Calculated properties

Task: estimate the r²SCAN result for tetragonal Fe13SnGe2 [P4/mmm, no. 123].
Answer: ρ_calc 8.255 g/cm³, mean nearest-neighbor separation 2.490 angstrom, lattice parameter a 5.846 angstrom, c-axis lattice parameter 5.826 angstrom, mean bond length at the Ge site for 8-fold coordination 2.528 angstrom and mean bond length at the Sn site for 8-fold coordination 2.609 angstrom

Q: What does GGA-PBEsol give for orthorhombic Na2PdCrF7 [Imma, no. 74]?
A: The ρ_calc is 3.879 g/cm³, the mean nearest-neighbor separation is 2.031 angstrom, the lattice parameter a is 7.256 angstrom, the unit-cell edge length b is 10.42 angstrom, the c-axis lattice parameter is 7.640 angstrom and the mean bond length at the Pd site for 6-fold coordination is 2.148 angstrom.

Task: estimate the r²SCAN result for YSc3Si6Ge6 [Cm].
Answer: ρ_calc 4.729 g/cm³, mean nearest-neighbor separation 2.523 angstrom, lattice parameter a 20.10 angstrom, unit-cell edge length b 3.832 angstrom, c-axis lattice parameter 7.550 angstrom and β (conventional cell) 90.03 deg

Task: estimate the GGA-PBEsol result for TiRuTaVO8 [Imm2].
Answer: ρ_calc 6.670 g/cm³, lattice parameter a 6.582 angstrom, unit-cell edge length b 6.589 angstrom, c-axis lattice parameter 5.842 angstrom, mean bond length at the Ti site for 6-fold coordination 1.952 angstrom and mean bond length at the Ru site for 6-fold coordination 2.010 angstrom

Q: What does r²SCAN give for orthorhombic Sc3AsSeS [Imm2, no. 44]?
A: The ρ_calc is 4.543 g/cm³, the mean nearest-neighbor separation is 2.646 angstrom, the mean bond length at the Se site for 6-fold coordination is 2.750 angstrom and the mean bond length at the S site for 6-fold coordination is 2.655 angstrom.

Q: What does r²SCAN give for W3TaNb2Pt6 [C2/m]?
A: The ρ_calc is 18.38 g/cm³, the mean nearest-neighbor separation is 2.759 angstrom, the lattice parameter a is 7.820 angstrom, the unit-cell edge length b is 8.229 angstrom, the c-axis lattice parameter is 6.183 angstrom and the β (conventional cell) is 108.5 deg.

Task: estimate the r²SCAN result for orthorhombic Ag3Au5Ga6 [Amm2, no. 38].
Answer: ρ_calc 11.66 g/cm³, mean nearest-neighbor separation 2.720 angstrom, lattice parameter a 4.235 angstrom, unit-cell edge length b 3.983 angstrom, c-axis lattice parameter 29.15 angstrom and mean bond length at the Ag site for 12-fold coordination 2.922 angstrom

Q: What does GGA-PBEsol give for monoclinic Na6LaLuAs4 [C2/m, no. 12]?
A: The ρ_calc is 4.612 g/cm³, the mean nearest-neighbor separation is 2.859 angstrom, the lattice parameter a is 16.55 angstrom, the unit-cell edge length b is 4.650 angstrom, the c-axis lattice parameter is 8.040 angstrom and the β (conventional cell) is 119.0 deg.

Task: estimate the r²SCAN result for Ti4Ga2Sn3Ge3 [Cm].
Answer: ρ_calc 6.995 g/cm³, mean nearest-neighbor separation 2.722 angstrom, lattice parameter a 7.577 angstrom, unit-cell edge length b 7.694 angstrom, c-axis lattice parameter 7.611 angstrom and β (conventional cell) 104.5 deg

Q: What does r²SCAN give for monoclinic Ti6In6PN2 [C2/m, no. 12]?
A: The ρ_calc is 6.458 g/cm³, the mean nearest-neighbor separation is 2.420 angstrom, the lattice parameter a is 5.604 angstrom, the unit-cell edge length b is 9.705 angstrom, the c-axis lattice parameter is 9.962 angstrom and the β (conventional cell) is 100.8 deg.

Task: estimate the r²SCAN result for orthorhombic ordered Ba0.5Sr1.5Sb2O7 [Amm2, no. 38].
Answer: ρ_calc 5.850 g/cm³, mean nearest-neighbor separation 2.054 angstrom, lattice parameter a 5.740 angstrom, unit-cell edge length b 3.982 angstrom, c-axis lattice parameter 27.60 angstrom and mean bond length at the Sr site for 6-fold coordination 2.613 angstrom

Task: estimate the HSE06+D3 result for monoclinic ZrBrClI2 [C2, no. 5].
Answer: ρ_calc 3.997 g/cm³, mean nearest-neighbor separation 2.588 angstrom, lattice parameter a 13.46 angstrom, unit-cell edge length b 8.050 angstrom, c-axis lattice parameter 7.063 angstrom and β (conventional cell) 89.33 deg

Task: estimate the r²SCAN result for trigonal Ba3FeRuZnO9 [P3m1, no. 156] (remark: not the ground state).
Answer: ρ_calc 6.720 g/cm³, mean nearest-neighbor separation 2.095 angstrom, lattice parameter a 5.653 angstrom, c-axis lattice parameter 6.949 angstrom, mean bond length at the Ru site for 6-fold coordination 1.963 angstrom and mean bond length at the Fe site for 6-fold coordination 1.936 angstrom

Q: What does HSE give for Cu2Al2S2TeSe [Pm]?
A: The ρ_calc is 4.340 g/cm³, the mean nearest-neighbor separation is 2.348 angstrom, the lattice parameter a is 6.749 angstrom, the unit-cell edge length b is 7.919 angstrom, the c-axis lattice parameter is 6.829 angstrom and the β (conventional cell) is 108.7 deg.

Task: estimate the HSE result for tetragonal HfSnO4 [I41/amd, no. 141].
Answer: ρ_calc 7.787 g/cm³, mean nearest-neighbor separation 1.954 angstrom, lattice parameter a 6.733 angstrom, c-axis lattice parameter 6.795 angstrom and mean bond length at the Sn site for 4-fold coordination 1.926 angstrom

Task: estimate the r²SCAN result for monoclinic La3Au3Al4Ga2 [Cm, no. 8].
Answer: ρ_calc 7.711 g/cm³, mean nearest-neighbor separation 2.737 angstrom, lattice parameter a 7.505 angstrom, unit-cell edge length b 13.01 angstrom, c-axis lattice parameter 6.077 angstrom and β (conventional cell) 114.3 deg

Task: estimate the HSE result for LaInZnSe3 [P21/m].
Answer: ρ_calc 4.949 g/cm³, mean nearest-neighbor separation 2.762 angstrom, lattice parameter a 9.270 angstrom, unit-cell edge length b 4.262 angstrom, c-axis lattice parameter 9.694 angstrom and β (conventional cell) 103.1 deg

Q: What does r²SCAN give for hexagonal Ba6GaBiSb [P-6, no. 174]?
A: The ρ_calc is 5.264 g/cm³, the mean nearest-neighbor separation is 3.598 angstrom, the lattice parameter a is 9.190 angstrom, the c-axis lattice parameter is 5.280 angstrom, the mean bond length at the Sb site for 9-fold coordination is 3.693 angstrom and the mean bond length at the Bi site for 9-fold coordination is 3.731 angstrom.

Task: estimate the r²SCAN result for orthorhombic Ba3Mg2Cd2Au4 [Imm2, no. 44].
Answer: ρ_calc 8.204 g/cm³, mean nearest-neighbor separation 2.994 angstrom, lattice parameter a 4.542 angstrom, unit-cell edge length b 15.70 angstrom, c-axis lattice parameter 8.365 angstrom and mean bond length at the Mg site for 10-fold coordination 3.221 angstrom

Q: What does r2SCAN+D3(BJ) give for monoclinic ordered Al0.75In0.25Se [Cm, no. 8]?
A: The ρ_calc is 4.091 g/cm³, the mean nearest-neighbor separation is 2.455 angstrom, the lattice parameter a is 33.81 angstrom, the unit-cell edge length b is 3.801 angstrom, the c-axis lattice parameter is 6.588 angstrom and the β (conventional cell) is 101.1 deg.

Task: estimate the r²SCAN result for monoclinic ordered LaSi0.875Ge0.125 [Cm, no. 8].
Answer: ρ_calc 5.502 g/cm³, mean nearest-neighbor separation 2.835 angstrom, lattice parameter a 12.20 angstrom, unit-cell edge length b 8.012 angstrom, c-axis lattice parameter 9.203 angstrom and β (conventional cell) 112.1 deg

Q: What does HSE give for monoclinic SnPb5SeTeS4 [Pm, no. 6]?
A: The ρ_calc is 7.184 g/cm³, the mean nearest-neighbor separation is 2.869 angstrom, the lattice parameter a is 7.618 angstrom, the unit-cell edge length b is 4.272 angstrom, the c-axis lattice parameter is 10.58 angstrom and the β (conventional cell) is 91.09 deg.

Task: estimate the r²SCAN result for triclinic Lu6In2S11O [P1, no. 1].
Answer: ρ_calc 5.980 g/cm³, mean nearest-neighbor separation 2.527 angstrom, lattice parameter a 7.672 angstrom, unit-cell edge length b 7.711 angstrom, c-axis lattice parameter 7.736 angstrom and mean bond length at the O site for 4-fold coordination 2.348 angstrom

Q: What does GGA-PBEsol give for Te3SeO8 [C2]?
A: The ρ_calc is 5.736 g/cm³, the lattice parameter a is 6.734 angstrom, the unit-cell edge length b is 6.895 angstrom, the c-axis lattice parameter is 7.355 angstrom, the β (conventional cell) is 90.42 deg and the mean bond length at the Te site for 4-fold coordination is 2.020 angstrom.

Q: What does GGA-PBEsol give for monoclinic Li2BaSiSTe3 [Cm, no. 8]?
A: The ρ_calc is 4.371 g/cm³, the mean nearest-neighbor separation is 2.519 angstrom, the lattice parameter a is 8.610 angstrom, the unit-cell edge length b is 10.44 angstrom, the c-axis lattice parameter is 6.518 angstrom and the β (conventional cell) is 129.6 deg.

Task: estimate the GGA-PBEsol result for orthorhombic Mg3HfTi2Pd6 [Cmmm, no. 65].
Answer: ρ_calc 8.446 g/cm³, mean nearest-neighbor separation 2.703 angstrom, lattice parameter a 4.432 angstrom, unit-cell edge length b 13.29 angstrom, c-axis lattice parameter 6.581 angstrom and mean bond length at the Hf site for 8-fold coordination 2.731 angstrom

Task: estimate the r²SCAN result for La4SnPb3O4 [I4mm].
Answer: ρ_calc 7.819 g/cm³, mean nearest-neighbor separation 2.654 angstrom, lattice parameter a 5.860 angstrom, c-axis lattice parameter 16.82 angstrom, mean bond length at the Sn site for 4-fold coordination 3.195 angstrom and mean bond length at the Pb site for 4-fold coordination 3.204 angstrom

Task: estimate the r²SCAN result for tetragonal BSiGeP [P-4, no. 81].
Answer: ρ_calc 3.710 g/cm³, mean nearest-neighbor separation 2.112 angstrom, lattice parameter a 5.046 angstrom, c-axis lattice parameter 10.02 angstrom and mean bond length at the P site for 4-fold coordination 2.329 angstrom

Task: estimate the HSE result for monoclinic Sr2LaTaO6 [C2/m, no. 12].
Answer: ρ_calc 6.484 g/cm³, mean nearest-neighbor separation 2.138 angstrom, lattice parameter a 10.20 angstrom, unit-cell edge length b 5.975 angstrom, c-axis lattice parameter 6.000 angstrom and β (conventional cell) 124.1 deg

Task: estimate the r²SCAN result for monoclinic La12AsPS10 [C2/m, no. 12].
Answer: ρ_calc 5.568 g/cm³, mean nearest-neighbor separation 2.950 angstrom, lattice parameter a 13.89 angstrom, unit-cell edge length b 12.58 angstrom, c-axis lattice parameter 7.258 angstrom and β (conventional cell) 100.0 deg

Task: estimate the r²SCAN result for Mg4SbAsN [Cmcm].
Answer: ρ_calc 4.047 g/cm³, mean nearest-neighbor separation 2.323 angstrom, lattice parameter a 5.971 angstrom, unit-cell edge length b 14.16 angstrom, c-axis lattice parameter 5.977 angstrom and mean bond length at the Sb site for 9-fold coordination 2.992 angstrom

Q: What does HSE give for Cu2Ga4P2Se3S [C2]?
A: The ρ_calc is 4.856 g/cm³, the mean nearest-neighbor separation is 2.358 angstrom, the lattice parameter a is 5.482 angstrom, the unit-cell edge length b is 16.77 angstrom, the c-axis lattice parameter is 5.482 angstrom and the β (conventional cell) is 90.30 deg.